First-principles data

When Ga substituting for Zn in TiFe4Zn [F-43m] (1 in 4) is calculated with r²SCAN (remark: doubtful), the a-axis lattice constant is 6.743 Å, the average nearest-neighbor distance at the 16-coordinate dopant site is 2.825 Å and the atomic volume change ΔΩ/Ω0 is -0.900 %.